compound  system  functional  remark  ΔE_seg for the most stable segregation site, bulk Mo substitutional reference (negative = attractive) [eV]
Zn at the Mo(110)/TiN(111) coincidence interface with N-terminated TiN  one solute atom per 0.98 nm², matched at 14:13 surface cells, rotated by 0.8°, TiN strained by 0.2% and -2.7%  RPBE  not checked against measurements; an idealized interface, with no sites tried inside the TiN  -0.25